Computed values

* hydrogenated amorphous silicon carbonitride (a-SiCN:H, 39 at.% H, Si$_{36}$N$_{22}$C$_{28}$H$_{54}$ cell), reaction Si-C + CH3OH → Si-OCH3 + H-C of one molecule with one Si-C bond, minimum from a search over such bonds: r²SCAN+rVV10 (remark: this method missed its lab check on reaction energies; the glass is a bond-switching model) reaction energy (from the free gas and the empty glass, negative if favourable) -2.24 eV
* dissociation of adsorbed CH$_{2}$CC into adsorbed CHCC and H on the Al/Rh-terminated RhAl(110) surface: r²SCAN+rVV10//rev-vdW-DF2 (remark: not checked against measurements) reaction energy (each species adsorbed separately) 0.34 eV
* otherwise H-covered Si(001)-2×1, reaction Si2H5* → SiH* + SiH4(g) (elimination from an adsorbed fragment; the group's SiH3 leaves with one of its own H atoms) at the two atoms of one dimer (Ge-Si2H5 and Ge-H), 2.36 nm² cell: rev-vdW-DF2//r²SCAN+rVV10 (remark: not checked against measurements) reaction energy (to the separated products) 1.81 eV, reaction energy (to the adsorbed products, before desorption) 1.68 eV, desorption energy of the gaseous product 0.13 eV
* transfer of one hydrogen atom from adsorbed Mo(NH$_{2}$)(OH) to the Mo/N-terminated β-Mo$_{2}$N(001) surface to leave adsorbed MoO(NH$_{2}$): r²SCAN+rVV10//rev-vdW-DF2 (remark: this method puts whole depositions too far uphill; the program warned about an electronic state) reaction energy (each species adsorbed separately) -0.79 eV
* SiBrI* → SiBr* + I* on the Si-terminated (10$\bar{1}$1) surface of hexagonal MoSi$_{2}$: optB88-vdW//rev-vdW-DF2 (remark: not checked against measurements; the surface itself rearranges) reaction energy (each species adsorbed separately) -0.48 eV
* CO$_{2}$(ads) → CO(ads) + O(ads) on Mo(110) at an O precoverage of 6.2 nm⁻², supercell area of 1.12 nm²: r²SCAN+rVV10//rev-vdW-DF2 (remark: not checked against measurements) reaction energy (each species adsorbed separately) -1.58 eV
* reaction RuCp2* + H* → Ru(Cp)* + CpH* on Ru(10-11): rev-vdW-DF2 (remark: this method puts whole depositions too far uphill) reaction energy (each species adsorbed separately) -2.39 eV
* the reaction SiCl* + H* → HCl* + Si* on Si-terminated TaSi2(10-12): optB88-vdW//rev-vdW-DF2 (remark: not checked against measurements) reaction energy (each species adsorbed separately) 1.25 eV
* the reaction SiH* → H* + Si* on Si-terminated TiSi(210) (axes b < c < a): RPBE//rev-vdW-DF2 (remark: not checked against measurements) reaction energy (each species adsorbed separately) -0.06 eV
* Cu2O(100) with 5.6 bridging OH per nm² (a model of copper's native oxide), reaction [C2H5O]* + HfCl4 → Cl* + [C2H5O]HfCl3 at a full inhibitor layer of ethanol (bound by EtOH + OH* → C2H5O* + H2O; 5.6 per nm²), less one molecule per cell,, 1.43 nm² cell: optB88-vdW//r²SCAN+rVV10 (remark: not checked against measurements; other bonds change too) reaction energy (from the separated reactants to the separated products) -0.36 eV
* amorphous SiO$_{2}$ surface bearing 4.1 OH groups per nm², reaction Mo(CO)6 → Mo(CO)5* + CO at a full inhibitor layer of 2,2,6,6-tetramethyl-3,5-heptanedione (enol) (bound by Hthd + OH* → C11H19O2* + H2O; 1.4 per nm²), less one molecule per cell,, surface cell area 1.45 nm²: r²SCAN+rVV10 (remark: not checked against measurements; one patch of a glass that a learned potential made; the slab has a lower form) reaction energy (from the separated reactants to the adsorbed products) 0.01 eV, reaction energy (from the separated reactants to the separated products) 0.28 eV
* the reaction TiNI3* + H* → TiNI2* + HI* on N/Ti-terminated TiN(100): optB88-vdW//rev-vdW-DF2 (remark: this method puts whole depositions too far uphill) reaction energy (each species adsorbed separately) 1.43 eV
* *AlH$_{3}$Br → *AlH$_{3}$ + *Br over W(110): rev-vdW-DF2 (remark: this method puts whole depositions too far uphill) reaction energy (each species adsorbed separately) -0.25 eV
* elementary step NH$_{3}$(ads) + O(ads) → NH$_{2}$(ads) + OH(ads) on C54-TiSi$_{2}$(111) with Si termination: r²SCAN+rVV10//rev-vdW-DF2 (remark: not checked against measurements) reaction energy (each species adsorbed separately) 0.14 eV
* *CH$_{3}$CH$_{2}$CH$_{2}$ → *CH$_{3}$CHCH$_{2}$ + *H over Rh(211): rev-vdW-DF2 (remark: not checked against measurements) reaction energy (each species adsorbed separately) -0.52 eV
* cleavage of hydrogen from surface-bound CH$_{3}$CH, with CH$_{3}$C and H both staying adsorbed, on RuAl(100) terminated by aluminum: optB88-vdW//rev-vdW-DF2 (remark: not checked against measurements) reaction energy (each species adsorbed separately) 0.76 eV
* amorphous Ta2O5 with 4.7 OH per nm², reaction O-H* + HfCp2Me2 → O-Hf(C5H5)2Me* + CH4 (HfCp2Me2 = bis(cyclopentadienyl)dimethylhafnium), 1.27 nm² cell: rev-vdW-DF2//r²SCAN+rVV10 (remark: not checked against measurements; one patch of a glass that a learned potential made; the slab has a lower form) reaction energy (from the separated reactants to the adsorbed products) -2.95 eV, reaction energy (from the separated reactants to the separated products) -2.75 eV, desorption energy of the gaseous product 0.20 eV
* reaction RhCp(CO)2* → Rh(cyclo[CCHCHCHCH])(CO)2* + H* on Si-terminated MnP-type RhSi(011) (axes b < a < c): r²SCAN+rVV10//rev-vdW-DF2 (remark: this method puts whole depositions too far uphill) reaction energy (each species adsorbed separately) -0.47 eV
* amorphous TiO$_{2}$ surface bearing 4.1 OH groups per nm², reaction SiMe3(NMe2) → SiC5H15N(H)* (in which the surface's O-H bond parts, with what it took from the surface in brackets; SiMe3(NMe2) = (dimethylamino)trimethylsilane), surface cell area 1.46 nm²: ωB97M-V//r²SCAN+rVV10 (remark: not checked against measurements; one patch of a glass that a learned potential made) reaction energy (from the separated reactants to the adsorbed products) -1.65 eV
* the reaction Hacac* → acac* + H* on Ni/Si-terminated NiSi(111), Hacac: acetylacetone (enol), acac: acetylacetonate: r²SCAN+rVV10//rev-vdW-DF2 (remark: not checked against measurements) reaction energy (each species adsorbed separately) -1.19 eV
* the reaction Al(N(CH3)2)2(acac)* → Al(N(CH3)2)2* + acac* on Al/Sc-terminated Al3Sc(111), acac: acetylacetonate: RPBE//rev-vdW-DF2 (remark: this method puts whole depositions too far uphill) reaction energy (each species adsorbed separately) -0.65 eV
* native cobalt oxide, modelled as wurtzite CoO(0001) with 5.7 bridging OH/nm², reaction O-H* + Ru(tmm)(CO)3 → O-Ru(CO)3(tmm·H)* (Ru(tmm)(CO)3 = tricarbonyl(trimethylenemethane)ruthenium) at a full inhibitor layer of acetic acid (bound by AcOH + OH* → C2H3O2* + H2O; 5.7 per nm²), less one molecule per cell,, surface cell area 1.40 nm²: optB88-vdW//r²SCAN+rVV10 (remark: not checked against measurements; other bonds change too; this method nearly closes the oxide's gap) reaction energy (from the separated reactants to the adsorbed products) -1.06 eV
* Si(111), with one H on each top Si atom, etch step F2(g) → F (on a further H) + F (on a further Si), with the surface's Si-H parted, which frees HF (the first reaction of F2 near the Si-Si back bond of (*Si)3SiF), 1.15 nm² cell: ωB97M-V//r²SCAN+rVV10 (remark: not checked against measurements) reaction energy (from the separated reactants to the product) -6.81 eV
* the reaction SiBrCH3* → CH3* + SiBr* on Si-terminated tetragonal WSi2(112): optB88-vdW//rev-vdW-DF2 (remark: not checked against measurements) reaction energy (each species adsorbed separately) -0.13 eV
* loss of one H atom from adsorbed CH$_{3}$O to the surface, forming HCHO* and H*, on Al-terminated CuAl$_{2}$(001) (θ phase): optB88-vdW//rev-vdW-DF2 (remark: not checked against measurements) reaction energy (each species adsorbed separately) 0.07 eV
* the reaction Ru(tmm)(CO)2* → Ru(tmm)(CO)* + CO* on Ru/Si-terminated CsCl-type RuSi(110), tmm: trimethylenemethane: RPBE//rev-vdW-DF2 (remark: this method puts whole depositions too far uphill) reaction energy (each species adsorbed separately) -0.39 eV
* otherwise clean Si(001)-2×1, with one Ga atom in the nearest like top site that isn't bonded to the site, reaction H* + H* → H2(g) (recombinative desorption) at neighbouring atoms of two dimers in one row (Si-H and Si-H), 2.36 nm² cell: HSE06-D3(BJ)//r²SCAN+rVV10 (remark: not checked against measurements; a bare dimer is flat rather than buckled in some state) reaction energy (to the separated products) 1.88 eV, reaction energy (to the adsorbed products, before desorption) 2.11 eV
* amorphous-like RuO$_{2}$ layer on Ru(0001) with 3.8 surface OH per nm² (modelling Ru's native oxide), reaction BuPO3H2 → O2P(OH)Bu* + H* (by O-H scission; BuPO3H2 = butylphosphonic acid), surface cell area 1.57 nm²: optB88-vdW//r²SCAN+rVV10 (remark: not checked against measurements; its electronic state is in doubt; one patch of a glass that a learned potential made) reaction energy (from the separated reactants to the adsorbed products) -1.86 eV
* splitting of SiCl$_{2}$(CH$_{3}$)$_{2}$* into co-products SiCl$_{2}$CH$_{3}$* and CH$_{3}$* on the (111) face of iridium: RPBE//rev-vdW-DF2 (remark: not checked against measurements) reaction energy (each species adsorbed separately) -0.64 eV
* *CF$_{3}$C(O)$_{2}$CHC(O)CF$_{2}$O → *CF$_{3}$C(O)$_{2}$CHC(O)CFO + *F over Cu(111): RPBE//rev-vdW-DF2 (remark: not checked against measurements) reaction energy (each species adsorbed separately) -0.72 eV
* NH$_{3}$ + Cl → NH$_{2}$ + HCl reaction with all species adsorbed on Al/Ir-terminated IrAl(110): rev-vdW-DF2 (remark: not checked against measurements) reaction energy (each species adsorbed separately) 1.16 eV
* dissociation of adsorbed CH$_{3}$N(CH$_{3}$)CH$_{2}$CHN(CH$_{2}$)CH$_{3}$ into adsorbed CH$_{3}$N(CH$_{3}$)CH$_{2}$CHN(CH)CH$_{3}$ and H on the Al/Co-terminated CoAl(110) surface: r²SCAN+rVV10//rev-vdW-DF2 (remark: not checked against measurements; the slab's lower magnetic state isn't used) reaction energy (each species adsorbed separately) -0.57 eV